DFT results

r²SCAN gives cubic Li2PtBi (F-43m) a theoretical density of 10.05 g/cm^3, an energy relative to the most stable decomposition products of 1 meV atom⁻¹ and a N(EF) of 0.30 per eV per atom.
r²SCAN+rVV10 gives tetragonal Tl2HgTiSe4 (I-42m) a theoretical density of 7.53 g/cm^3, an energy relative to the most stable decomposition products of 23 meV atom⁻¹ and a cohesive energy (E_coh) of 3.36 eV/atom.
GGA-PBE gives tetragonal TiMo8Pt (P4mm) a theoretical density of 10.61 g/cm^3, an energy relative to the most stable decomposition products of 75 meV atom⁻¹, a cohesive energy (E_coh) of 6.24 eV/atom and a N(EF) of 0.65 per eV per atom.
GGA-PBE predicts that C11b NbSi2 has a theoretical density of 5.56 g/cm^3, an energy relative to the most stable decomposition products of 104 meV atom⁻¹, a cohesive energy (E_coh) of 5.82 eV/atom and a N(EF) of 0.31 per eV per atom. In experiments on NbSi2 (hexagonal, P6222), the density is 5.7 g/cm³ (298 K).
r²SCAN predicts that orthorhombic Hf3Ni2Os3B2 (Pmma) has a theoretical density of 15.47 g/cm^3, an energy relative to the most stable decomposition products of 21 meV atom⁻¹, a cohesive energy (E_coh) of 7.19 eV/atom and a N(EF) of 0.26 per eV per atom.
r²SCAN+U gives monoclinic NaTi2O4 (P2/m) a theoretical density of 3.49 g/cm^3 and an energy relative to the most stable decomposition products of 51 meV atom⁻¹.
r²SCAN gives rhombohedral NaTaO3 (R-3) a theoretical density of 6.54 g/cm^3, an energy relative to the most stable decomposition products of 29 meV atom⁻¹ and a cohesive energy (E_coh) of 6.36 eV/atom. Experimentally, NaTaO3 (Pnma) has a density of 7.127 g/cm³ (single crystal).
r²SCAN+rVV10 gives Ta11W3Pd2Se2 (P4mm) a theoretical density of 15.43 g/cm^3, an energy relative to the most stable decomposition products of 6 meV atom⁻¹, a cohesive energy (E_coh) of 7.59 eV/atom and a N(EF) of 0.49 per eV per atom.
GGA-PBE gives tetragonal SmScAs (P4/nmm) a theoretical density of 6.42 g/cm^3, an energy relative to the most stable decomposition products of -8 meV atom⁻¹ and a N(EF) of 0.79 per eV per atom.
r²SCAN predicts that orthorhombic K2Sr(O2)2 (Ibam) has a theoretical density of 3.26 g/cm^3, an energy relative to the most stable decomposition products of 18 meV atom⁻¹ and a cohesive energy (E_coh) of 3.70 eV/atom.
r²SCAN gives monoclinic U2W2C3 (C2/m) a theoretical density of 14.53 g/cm^3, an energy relative to the most stable decomposition products of 129 meV atom⁻¹, a cohesive energy (E_coh) of 7.30 eV/atom and a N(EF) of 0.86 per eV per atom.
r²SCAN+rVV10 predicts that monoclinic Li7Ca2N (P2/m) has a theoretical density of 1.07 g/cm^3, an energy relative to the most stable decomposition products of 22 meV atom⁻¹, a cohesive energy (E_coh) of 2.31 eV/atom and a N(EF) of 0.39 per eV per atom.
GGA-PBE gives KB2F7 (P21212) a theoretical density of 1.60 g/cm^3, an energy relative to the most stable decomposition products of 4 meV atom⁻¹ and a cohesive energy (E_coh) of 5.09 eV/atom.
r²SCAN predicts that monoclinic LaFe3Ge (Cm) has a theoretical density of 7.05 g/cm^3, an energy relative to the most stable decomposition products of 411 meV atom⁻¹, a cohesive energy (E_coh) of 4.33 eV/atom and a N(EF) of 0.54 per eV per atom.
GGA-PBE predicts that RbSnAs (P63mc) has a theoretical density of 4.44 g/cm^3, an energy relative to the most stable decomposition products of -34 meV atom⁻¹ and a cohesive energy (E_coh) of 2.69 eV/atom.
optB86b-vdW predicts that orthorhombic TlAgS (Pnma) has a theoretical density of 8.07 g/cm^3.